{"compound": "one NH3 molecule on free-standing monolayer h-BN with a ten-atom hole (two fused rings) whose 8 rim atoms each carry one H", "system": "the relaxed defect's two sides differ, and one is called the upper", "method": "RPBE-D3(0) on r²SCAN+rVV10 geometries", "remark": "r2SCAN+rVV10 missed its lab check on the few such cases measured; a lower path may be missing; partly strain, at r2SCAN+rVV10's lattice constant", "barrier to pass through the sheet from its physisorption well on the upper side [eV]": 0.155}